crystal & method & remark & rate per path of hopping in the easiest direction (25 °C) [s⁻¹] & rate per path of hopping in the easiest direction (100 °C) [s⁻¹] & rate per path of hopping in the easiest direction (250 °C) [s⁻¹] & rate per path of hopping in the easiest direction (400 °C) [s⁻¹] \\
\hline
single Ru adatom on Mo(110) with Ti in a quarter of its top layer & transition-state theory on PBEsol with r²SCAN+rVV10's prefactor & not checked against measurements; the added element's arrangement is assumed & 0.012 & 8.5 & 15000 & 990000 \\
single Cu adatom on 3% biaxially tensile-strained Ta(110) & transition-state theory on r²SCAN+rVV10 & not checked against measurements; the program warned about an electronic state & 1.8e+06 & 2.6e+07 & 5.4e+08 & 2.9e+09 \\
single Cu adatom on Co(0001) with Au in a quarter of its top layer & transition-state theory on r²SCAN+rVV10 with RPBE's prefactor & not checked against measurements; the added element's arrangement is assumed & 4.3e+07 & 3.9e+08 & 4.8e+09 & 2e+10 \\
isolated Ru adatom on a pseudomorphic Zn monolayer on Cu(100) & transition-state theory on PBEsol & not checked against measurements; the adatom is metastable, as it's lower once it enters or rearranges the surface; the adatom is partly embedded, or the surface buckles under it; functionals disagree on its spin; the added element's arrangement is assumed; the prefactor is assumed, and may be tenfold off & 1000 & 120000 & 2.9e+07 & 6.5e+08 \\